Task: estimate the transition-state theory on r2SCAN+rVV10 with PBEsol's prefactor result for an isolated Al adatom at the B-type step (triangular microfacet) on Pt(111) (remark: this method missed its lab check on barriers; the slab's magnetism may be an artefact).
Answer: adatom jump rate per path on the terrace at 25 °C 7.4e+07 s⁻¹, adatom jump rate per path on the terrace at 100 °C 6.8e+08 s⁻¹, adatom jump rate per path on the terrace at 250 °C 8.4e+09 s⁻¹ and adatom jump rate per path on the terrace at 400 °C 3.4e+10 s⁻¹

Q: What does transition-state theory on r2SCAN+rVV10 with PBEsol's prefactor give for an isolated Co adatom at the B-type step (triangular microfacet) on Pd(111) (remark: this method missed its lab check on barriers; the adatom is metastable, as it's lower once it enters or rearranges the surface; the slab's magnetism may be an artefact)?
A: The adatom jump rate per path on the terrace at 25 °C is 1.5e+10 s⁻¹, the adatom jump rate per path on the terrace at 100 °C is 4.4e+10 s⁻¹ and the adatom jump rate per path on the terrace at 250 °C is 1.5e+11 s⁻¹.

Task: estimate the transition-state theory on RPBE with r2SCAN+rVV10's prefactor result for a single Rh adatom at a B step (with a triangular microfacet) of Al(111) (remark: the same calculation in r2SCAN+rVV10 missed its lab check on barriers; the adatom is metastable, as it's lower once it enters or rearranges the surface; the prefactor is assumed, and may be tenfold off).
Answer: adatom jump rate per path on the terrace at 25 °C 5.2e+09 s⁻¹, adatom jump rate per path on the terrace at 100 °C 1.8e+10 s⁻¹ and adatom jump rate per path on the terrace at 250 °C 7.9e+10 s⁻¹

Task: estimate the transition-state theory on r2SCAN+rVV10 with PBEsol's prefactor result for a single Ti adatom at an A step (with a square microfacet) of Rh(111) (remark: this method missed its lab check on barriers; the slab's magnetism may be an artefact).
Answer: adatom jump rate per path on the terrace at 25 °C 2.4e+07 s⁻¹, adatom jump rate per path on the terrace at 100 °C 2.6e+08 s⁻¹, adatom jump rate per path on the terrace at 250 °C 3.8e+09 s⁻¹ and adatom jump rate per path on the terrace at 400 °C 1.7e+10 s⁻¹

Q: What does transition-state theory on r2SCAN+rVV10 give for a single W adatom at an A step (with a square microfacet) of Os(0001) (remark: this method missed its lab check on barriers)?
A: The adatom jump rate per path on the terrace at 25 °C is 0.55 s⁻¹, the adatom jump rate per path on the terrace at 100 °C is 190 s⁻¹, the adatom jump rate per path on the terrace at 250 °C is 150000 s⁻¹ and the adatom jump rate per path on the terrace at 400 °C is 6.3e+06 s⁻¹.

Q: What does transition-state theory on RPBE with r2SCAN+rVV10's prefactor give for an isolated Mg adatom at the B-type step (triangular microfacet) on Ir(111) (remark: the same calculation in r2SCAN+rVV10 missed its lab check on barriers)?
A: The adatom jump rate per path on the terrace at 25 °C is 2.8e+10 s⁻¹ and the adatom jump rate per path on the terrace at 100 °C is 7.3e+10 s⁻¹.

Task: estimate the transition-state theory on PBEsol with r2SCAN+rVV10's prefactor result for an isolated Zr adatom at the B-type step (triangular microfacet) on Cu(111) (remark: the same calculation in r2SCAN+rVV10 missed its lab check on barriers; the adatom is metastable, as it's lower once it enters or rearranges the surface; only a scale, as the barrier is under 3 kT).
Answer: adatom jump rate per path on the terrace at 25 °C 6.2e+11 s⁻¹, adatom jump rate per path on the terrace at 100 °C 7.8e+11 s⁻¹, adatom jump rate per path on the terrace at 250 °C 1e+12 s⁻¹ and adatom jump rate per path on the terrace at 400 °C 1.2e+12 s⁻¹

Task: estimate the transition-state theory on r2SCAN+rVV10 result for a single In adatom at a close-packed step on the W(110) surface (remark: this method missed its lab check on barriers; the slab's magnetism may be an artefact).
Answer: adatom jump rate per path on the terrace at 25 °C 3.8e+07 s⁻¹, adatom jump rate per path on the terrace at 100 °C 3.5e+08 s⁻¹, adatom jump rate per path on the terrace at 250 °C 4.4e+09 s⁻¹ and adatom jump rate per path on the terrace at 400 °C 1.8e+10 s⁻¹

Task: estimate the transition-state theory on RPBE with PBEsol's prefactor result for a single Bi adatom at a type-A step edge (square microfacet) of Hf(0001) (remark: the same calculation in r2SCAN+rVV10 missed its lab check on barriers; the slab's magnetism may be an artefact; only a scale, as the barrier is under 3 kT).
Answer: adatom jump rate per path on the terrace at 250 °C 9e+10 s⁻¹ and adatom jump rate per path on the terrace at 400 °C 1.5e+11 s⁻¹

Q: What does transition-state theory on r2SCAN+rVV10 with PBEsol's prefactor give for a single Zn adatom at an A step (with a square microfacet) of Ru(0001) (remark: this method missed its lab check on barriers; the slab's magnetism may be an artefact)?
A: The adatom jump rate per path on the terrace at 25 °C is 4.4e+10 s⁻¹.